Calculated properties

[HSE06 hybrid DFT] cubic Y2O3 in Ia-3, vacancy-Ge pair (V_O–Ge_Y), most stable configuration of each charge state (remark: not checked against measurements): lowest (most negative or least positive) strain derivative of the formation energy among defect orientations, (001) biaxial tension, charge state +3, Fermi level at the valence band maximum = 54 meV/%, max. slope of formation energy vs. (001) biaxial tensile strain across orientational variants of the defect, q = +3, EF = VBM = 66 meV/%, dE_f/dε for uniaxial stress ∥ [110] (ε > 0 in tension, q = +3, EF = E_VBM, min. over orientations) = -20 meV/%, maximum strain derivative of the defect formation energy over orientations, uniaxial tension along [110], charge state +3, Fermi level at the VBM = 70 meV/%
[r2SCAN meta-GGA] HfO2 in Pca21, Y-Ta pair (Y_Hf–Ta_Hf), most stable configuration of each charge state (remark: the supercell may bias an open shell's anisotropy; not checked against measurements): biaxial strain coefficient of the formation energy ((001) plane, tensile strain positive) in charge state -1, Fermi energy at the valence-band maximum = -101 meV/%, strain coefficient of the formation energy for uniaxial stress along [100], tension positive, charge state q = -1, EF = VBM = 3 meV/%
[DD-r2SCAN] monoclinic ZrO2 in P21/c, Nb on Zr's site next to interstitial O, in its lowest form at each charge (remark: the supercell may bias an open shell's anisotropy; not checked against measurements): biaxial strain coefficient of the formation energy ((001) plane, tensile strain positive) in charge state -2, Fermi energy at the valence-band maximum = 58 meV/%, strain coefficient of the formation energy for uniaxial stress along [100], tension positive, charge state q = -2, EF = VBM = 1 meV/%
[DD-r2SCAN] alpha-Al2O3 in R-3c, Cl-C pair (Cl_O–C_O), most stable configuration of each charge state (remark: the supercell may bias an open shell's anisotropy; not checked against measurements): dE_f/dε for biaxial strain in the (001) plane, tension positive, q = 0 = -472 meV/%, strain derivative of the defect formation energy for uniaxial stress along [100] (tensile strain positive), charge state 0, minimum over defect orientations = -178 meV/%, maximum ∂E_form/∂ε over orientations, uniaxial tension along [100] with lateral relaxation, charge state 0 = -152 meV/%
[HSE06 hybrid DFT] cubic CaF2, Y-O pair (Y_Ca–O_F), most stable configuration of each charge state (remark: the supercell may bias an open shell's anisotropy; not checked against measurements): lowest (most negative or least positive) strain derivative of the formation energy among defect orientations, (001) biaxial tension, charge state +1, Fermi level at the valence band maximum = -49 meV/%, max. slope of formation energy vs. (001) biaxial tensile strain across orientational variants of the defect, q = +1, EF = VBM = 2 meV/%, dE_f/dε for uniaxial stress ∥ [110] (ε > 0 in tension, q = +1, EF = E_VBM, min. over orientations) = -18 meV/%, maximum strain derivative of the defect formation energy over orientations, uniaxial tension along [110], charge state +1, Fermi level at the VBM = 0 meV/%
[r2SCAN meta-GGA] α-quartz SiO2, F-Mg pair (F_i–Mg_Si), most stable configuration of each charge state (remark: the supercell may bias an open shell's anisotropy; not checked against measurements): biaxial strain coefficient of the formation energy ((001) plane, tensile strain positive) in charge state -2, Fermi energy at the valence-band maximum = -101 meV/%, dE_f/dε for uniaxial stress ∥ [100] (ε > 0 in tension, q = -2, EF = E_VBM, min. over orientations) = -78 meV/%, maximum strain derivative of the defect formation energy over orientations, uniaxial tension along [100], charge state -2, Fermi level at the VBM = -21 meV/%
[DD-r2SCAN] rutile SnO2, Co atom occupying a Sn lattice site, most stable configuration of each charge state (remark: the spin is unsure; the supercell may bias an open shell's anisotropy; not checked against measurements): biaxial strain coefficient of the formation energy ((001) plane, tensile strain positive) in charge state +1, Fermi energy at the valence-band maximum = 169 meV/%, strain coefficient of the formation energy for uniaxial stress along [100], tension positive, charge state q = +1, EF = VBM = 34 meV/%
[r2SCAN meta-GGA] MgO, H-Ti pair (H_i–Ti_Mg), most stable configuration of each charge state (remark: the supercell may bias an open shell's anisotropy; not checked against measurements): biaxial strain coefficient of the formation energy ((001) plane, tensile strain positive) in charge state -1, Fermi energy at the valence-band maximum = -182 meV/%, dE_f/dε for uniaxial stress ∥ [110] (ε > 0 in tension, q = -1, EF = E_VBM, min. over orientations) = -94 meV/%, maximum strain derivative of the defect formation energy over orientations, uniaxial tension along [110], charge state -1, Fermi level at the VBM = -79 meV/%
[DD-r2SCAN] bixbyite In2O3, Ga-C pair (Ga_In–C_O), most stable configuration of each charge state (remark: the supercell may bias an open shell's anisotropy; not checked against measurements): lowest (most negative or least positive) strain derivative of the formation energy among defect orientations, (001) biaxial tension, charge state +3, Fermi level at the valence band maximum = -224 meV/%, max. slope of formation energy vs. (001) biaxial tensile strain across orientational variants of the defect, q = +3, EF = VBM = 5 meV/%, dE_f/dε for uniaxial stress ∥ [110] (ε > 0 in tension, q = +3, EF = E_VBM, min. over orientations) = -107 meV/%, maximum strain derivative of the defect formation energy over orientations, uniaxial tension along [110], charge state +3, Fermi level at the VBM = 39 meV/%
[r2SCAN meta-GGA] alpha-quartz GeO2 in P3121, Al on Ge's site next to a vacancy of O, in its lowest form at each charge (remark: the supercell may bias an open shell's anisotropy; not checked against measurements): dE_f/dε for biaxial strain in the (001) plane, tension positive, q = 0 = -17 meV/%, strain derivative of the defect formation energy for uniaxial stress along [100] (tensile strain positive), charge state 0, minimum over defect orientations = -38 meV/%, maximum ∂E_form/∂ε over orientations, uniaxial tension along [100] with lateral relaxation, charge state 0 = 24 meV/%
[r2SCAN meta-GGA] beta-Si3N4 in P63/m, C on Si's site next to Ti on Si's site, in its lowest form at each charge (remark: the supercell may bias an open shell's anisotropy; not checked against measurements): biaxial strain coefficient of the formation energy ((001) plane, tensile strain positive) in charge state -1, Fermi energy at the valence-band maximum = -163 meV/%, dE_f/dε for uniaxial stress ∥ [100] (ε > 0 in tension, q = -1, EF = E_VBM, min. over orientations) = -174 meV/%, maximum strain derivative of the defect formation energy over orientations, uniaxial tension along [100], charge state -1, Fermi level at the VBM = 41 meV/%
[HSE06 hybrid DFT] hafnon (HfSiO4), H-Al pair (H_i–Al_Si), most stable configuration of each charge state (remark: the supercell may bias an open shell's anisotropy; not checked against measurements): biaxial strain coefficient of the formation energy ((001) plane, tensile strain positive) in charge state +1, Fermi energy at the valence-band maximum = -75 meV/%, dE_f/dε for uniaxial stress ∥ [100] (ε > 0 in tension, q = +1, EF = E_VBM, min. over orientations) = -37 meV/%, maximum strain derivative of the defect formation energy over orientations, uniaxial tension along [100], charge state +1, Fermi level at the VBM = -34 meV/%
[HSE06 hybrid DFT] beta-Ga2O3 in C2/m, Ca on Ga's site next to Zn on Ga's site, in its lowest form at each charge (remark: the supercell may bias an open shell's anisotropy; not checked against measurements): biaxial strain coefficient of the formation energy ((001) plane, tensile strain positive) in charge state -1, Fermi energy at the valence-band maximum = -313 meV/%, strain coefficient of the formation energy for uniaxial stress along [100], tension positive, charge state q = -1, EF = VBM = -77 meV/%
[DD-r2SCAN] rhombohedral perovskite AlLaO3, Fe atom occupying an Al lattice site, most stable configuration of each charge state (remark: rough, as the host's stress is far from linear; the supercell may bias an open shell's anisotropy; not checked against measurements): dE_f/dε for biaxial strain in the (001) plane, tension positive, q = 0 = -150 meV/%, formation energy change per unit tensile strain under [100] uniaxial stress, defect charge 0 = -35 meV/%
[HSE06 hybrid DFT] HfZrO4 in Pc, N on O's site next to Sr on Hf's site, an ordered alloy, in its lowest form at each charge (remark: the supercell may bias an open shell's anisotropy; not checked against measurements): biaxial strain coefficient of the formation energy ((001) plane, tensile strain positive) in charge state +2, Fermi energy at the valence-band maximum = -272 meV/%, strain coefficient of the formation energy for uniaxial stress along [100], tension positive, charge state q = +2, EF = VBM = -178 meV/%
[r2SCAN meta-GGA] zircon (ZrSiO4), vacancy-P pair (V_O–P_Si), most stable configuration of each charge state (remark: the supercell may bias an open shell's anisotropy; not checked against measurements): dE_f/dε for biaxial strain in the (001) plane, tension positive, q = 0 = 23 meV/%, strain derivative of the defect formation energy for uniaxial stress along [100] (tensile strain positive), charge state 0, minimum over defect orientations = 4 meV/%, maximum ∂E_form/∂ε over orientations, uniaxial tension along [100] with lateral relaxation, charge state 0 = 18 meV/%